Computed values

DFT-r2SCAN run on Zr2Fe2GeSi (Pmn21), (010) surface finished: surface energy γ = 2.39 J/m2
r2SCAN+rVV10 run on Bi2 Ca5 Se2 (C2/m) finished: cell volume per atom = 33.7 Å³ per atom
DFT-HSE06 run on Ba3Hf2TaNbO12 (Cmmm) finished: formation enthalpy = -3.25 eV per atom
DFT-r2SCAN run on hexagonal gallium mononitride finished: shear modulus = 114 GPa, Young's modulus = 287 GPa [experimental value: shear modulus = 121 GPa (wurtzite, single crystal, indentation), Young's modulus = 308 GPa (single crystal)]
DFT-r2SCAN run on Ir1 Pd2 Sb3 (Pnma) finished: bulk modulus = 131 GPa
DFT-PBEsol run on Ge6 Pu4 Tc7 (Im-3m) finished: net magnetization = 0.75 Bohr magnetons per atom
DFT-r2SCAN run on KAsO3 (P-1) finished: shear modulus = 11 GPa, Young's modulus = 27 GPa
DFT-r2SCAN run on Mo2NiB4 (Immm) finished: shear modulus = 115 GPa, Young's modulus = 305 GPa
r2SCAN+rVV10 run on Cs3 Ga7 Sb4 Si6 (F-43m) finished: formation enthalpy = -0.19 eV per atom
DFT-r2SCAN run on Hf2 Lu1 Os6(01-15) (R-3m) finished: surface energy γ = 2.78 J/m2
r2SCAN+rVV10 run on Na5InC12(BH4)2 (P3m1) finished: shear modulus = 50 GPa, Young's modulus = 121 GPa
r2SCAN+rVV10 run on Cs1 Cu1 O3 Sn1 (Cmcm) finished: computed band gap Eg = 0.76 eV
r2SCAN+U run on CuGeO3 (P21/c), (110) surface finished: surface energy γ = 0.95 J/m2
DFT-r2SCAN run on V2CrB6 (P6/mmm), no spin finished: density ρ = 5.29 g/cm^3, cohesion energy = 6.15 eV per atom, electronic DOS g(EF) = 0.403 per eV per atom
DFT-r2SCAN run on ScTi3N2 (P63/mmc) finished: shear modulus = 95 GPa, Young's modulus = 240 GPa
r2SCAN+U+rVV10 run on Cu2 Hg1 O4 (I41/a) finished: bulk modulus = 149 GPa